First-principles data

| Formula | System | Method | Remark | Result |
|---|---|---|---|---|
| one Mo atom on free-standing monolayer 1H-MoS2 with a vacancy of one Mo and three of its S neighbours (cut from the upper face) | - | RPBE on r2SCAN+rVV10 geometries | the same calculation in r2SCAN+rVV10 missed its lab check | E_ads at the most favorable site, referenced to the isolated atom, positive for binding 6.77 eV; ΔE_min (ref. adatom on pristine sheet) -5.95 eV |
| fluorinated (-111) facet of m-HfO2 carrying 18.3 F per square nanometre | reaction HfBr3* + F* + HBr(g) → HfBr4* + HF(g) at a top Hf atom (originally bonded to already come out onto the surface, 6.3 Å from its site, and has 6 F), 1.31 nm² cell of a rebuilt version of the surface | RPBE//r2SCAN+rVV10 | not checked against measurements; a state may be metastable; the surface has many rebuilt forms, and lower ones may exist; the surface is metastable, as it has a lower form | reaction energy for uptake of the ligand 0.67 eV |